When Fe5B2Si (space group #140) (under 6 GPa) is calculated with DFT (PBEsol), the volume per atom is 9.2 Å3/atom.